First-principles data

ZrAl₂Si (zirconium aluminum silicide) (I4̄m2, No. 119) / r2SCAN / field gradient Vzz (Zr): -3.20 ×10²¹ V/m² / field gradient's asymmetry (Zr): 0.00 / quadrupole coupling size (Zr): 13.6 MHz / highest NQR line (Zr): 4.09 MHz / field gradient Vzz (Si): -0.68 ×10²¹ V/m² / field gradient's asymmetry (Si): 0.00
intermetallic Mg₈IrIn₂ (Immm, No. 71) / r2SCAN / states at the Fermi level: 0.30 per eV per atom
Pb4TeSe3 (Cmmm) / HSE06 / calculated least direct gap: 0.58 eV / calculated band gap with spin-orbit coupling: 0.00 eV
Cs₃LaNp₂Te₆ (cesium lanthanum neptunium telluride) (C2/m, No. 12) / r²SCAN+rVV10 shifted to the HSE06 gap / refractive index at long wavelengths: 2.45 / electronic permittivity: 6.02 / refractive index at 589 nm: 2.97 / birefringence at long wavelengths: 0.228 / birefringence at 589 nm: 0.807 / onset of direct absorption at 1 per μm: 1.97 eV
intermetallic Cr₃Al (Fm3̄m, No. 225) / r2SCAN / magnetisation: 0.65 T
C8H10 (P21/c) / r²SCAN+rVV10 / elastic constant (C46): -0.3 GPa
Ca2MnRh4P3 (P-4m2) / r2SCAN / energy of formation: -1.0 eV per atom
intermetallic Ti₄FeCu (P4/mmm, No. 123) / r2SCAN / nearest neighbours (Ti–Fe): 2.55 Å / nearest neighbours (Ti–Cu): 2.70 Å
C₁₂H₂₈N₆NiO₆ (P1̄, No. 2) / r²SCAN+rVV10 shifted to the HSE06 gap / refractive index at long wavelengths: 1.63 / electronic permittivity: 2.67 / refractive index at 589 nm: 1.65 / birefringence at long wavelengths: 0.081 / birefringence at 589 nm: 0.085 / Abbe number: 48
intermetallic Sr₂Au₅Al₅ (Amm2, No. 38) / r2SCAN / states at Fermi level with spin-orbit coupling: 0.30 per eV per atom
Zr₂RhGe₂ (zirconium rhodium germanide) (P4/mbm, No. 127) / r2SCAN / states at the Fermi level: 0.50 per eV per atom
CsCaMn₂Br₈ (cesium calcium manganese bromide) (P3̄, No. 147) / r²SCAN+U+rVV10 / states at the Fermi level: 0.78 per eV per atom